Simulation summary

When YTa7O19 (P-6c2) (at 300 kelvin) is calculated with r2SCAN, the size of cubic forces relative to harmonic forces in per cent for classical thermal motion is 12, the 100 × τ_4ph⁻¹/τ_total⁻¹ for heat-carrying modes is 16 and the coherences' conductivity κC as a percentage of total lattice thermal conductivity is 34.